Compound & Symmetry & System & Method & Remark & Result \\
\hline
XeF$_{2}$/a-SiO$_{2}$ (dried surface, strained exposed Si, 1.4 free OH nm⁻²) & - & non-dissociative adsorption, θ = 0.69 nm⁻² & ωB97M-V//r²SCAN+rVV10 & the same calculation in r2SCAN+rVV10 missed its lab check; one small patch, and a learned potential made the glass; the surface is metastable, as it has a lower form; at best metastable, as a reacted form is lower in r2SCAN+rVV10 & E$_{ad}$ (negative values indicate attraction to the surface) -0.99 eV \\
amorphous porous organosilicate (SiCOH) with a 2:3 molar ratio of methyl groups to silicon (Si$_{27}$C$_{18}$O$_{45}$H$_{54}$ structural model) & - & one H2 molecule, at the minimum-energy site of one simulation cell, centre 2.78 Å from the closest atom of the guest-free glass, closest contact H···H = 2.68 Å & r²SCAN+rVV10 & not checked against measurements; the glass is a bond-switching model & incorporation energy E$_{inc}$ (free-gas reference, negative means bound) -0.10 eV; zero-point energy correction to the solution energy 0.05 eV \\
AlH(N(CH$_{3}$)$_{3}$)* dissociation to Al(N(CH$_{3}$)$_{3}$)* and H* on the Mo(110) surface & - & - & RPBE//rev-vdW-DF2 & - & forward activation barrier from the adsorbed reactant 0.05 eV \\
bare, unpassivated (110) NiAl & - & surface Ni atom (bonded to 6 Al and 4 Ni, and to I of the adsorbate; 0.1 Å below the adsorbate-free surface's top heavy atom; one of 2 alike) beside intact adsorbed TiI4, 1.08 nm⁻² coverage & r²SCAN ΔSCF on r²SCAN+rVV10 geometries & its lab check passed, but had no case like this; at best metastable, as a reacted form is lower & Ni 2p3/2 core-level binding energy relative to E$_{F}$ (calibrated against one experimental peak) 852.54 eV; ΔBE(Ni 2p3/2) vs. the substrate peak -0.34 eV; initial-state term of ΔE$_{B}$(Ni 2p3/2) relative to the substrate line -0.26 eV; core-hole screening contribution to the Ni 2p3/2 BE shift relative to the substrate signal -0.08 eV \\
orthorhombic TiSi$_{2}$ & Fddd & Nb replacing Ti at a stacking fault with (001) fault plane, R = 1/4[110], b < a < c setting & PBEsol on r²SCAN geometries & not checked against measurements & segregation energy at the site closest to the fault plane (negative = bound) -0.048 eV \\
H adatom on hcp Ru(0001), one per simulation cell & - & surface cell area 101 Å² & LAK + Boltzmann transport & the same calculation in r2SCAN missed its lab check & non-specularity 1 − p of electron scattering (0 if specular) 0.117; (ρ$_{film}$ − ρ$_{0}$)·t/2 for a thick film with two identical surfaces 0.84 μΩ cm nm; defect cross-section for diffuse scattering 8.2 Å²; defect contribution to resistivity times film thickness, relative to the clean surface and normalized to 1 defect/nm² 0.59 μΩ cm nm \\
bare non-crystalline InGaZnO$_{4}$ & - & intact adsorbed SiH2I2, 0.86 nm⁻² coverage & r²SCAN on r²SCAN+rVV10 geometries & one small patch, and a learned potential made the glass; at best metastable, as a reacted form is lower & ΔE$_{vac}$ (adsorbate-covered minus adsorbate-free surface) -0.24 eV \\
Si & - & Pt$_\text{Si}$–F$_\text{i}$ center, charge -1, C1 but nearly Cs symmetry, local vibrational mode: the only one found about its light atoms, mainly a stretch of Si-F & HSE06 at r²SCAN's lattice & further local modes may be missing & ω$_{harm}$ (64-site cell, 1 k-point) 764 cm^-1 \\